Computed values

formula, space group, case, theory, remark, result
VSn₂, P6₄22, -, GGA-PBE, -, E_form 0.14 eV/atom
NaLiIn₂Te₂, P-3m1, -, PET-OMat-S (machine-learned potential), without LO-TO splitting, highest phonon wavenumber at q = 0 (without LO–TO splitting) 203 1/cm
PrNiGe3, Cmmm, -, GGA-PBE, -, mean atomic volume 19.3 Å^3/atom
VPtTe₄, P2/m, [100]–[010] shear strain: +4.5%, optB88-vdW, -, net spin moment 0.27 μB/atom
BaBiO2Br, I4mm, -1% uniaxial strain along [110], GGA-PBEsol, -, theoretical E_gap 1.70 eV
B6N5P, R32, -, GFN1-xTB (tight binding), -, mh* (harmonic average over directions) 0.708 m_e; Hill-averaged shear modulus GH 73.88 GPa; VRH Young's modulus 185.0 GPa; c11 763.7 GPa; c12 245.4 GPa
CrTiHfN₃, P3m1, -, SevenNet-0 (machine-learned potential), -, mean atomic volume 10.3 Å^3/atom
Pb₃GeSi₆, R3m, -, PET-MAD-S 1.6 (machine-learned potential), without LO-TO splitting, highest phonon wavenumber at q = 0 (without LO–TO splitting) 452 1/cm